First-principles data

Calculations on LaSeF (space group R-3m, rhombohedral) (with the lattice vectors of LaSF) with r2SCAN (remark: without LO-TO splitting) yield a highest-frequency Γ mode without LO–TO splitting of 380 cm^-1.

With HSE06, we obtain for Bi2CdSr2 (space group Cmc2_1, orthorhombic) (remark: without LO-TO splitting) a highest-frequency Γ mode without LO–TO splitting of 143 cm^-1.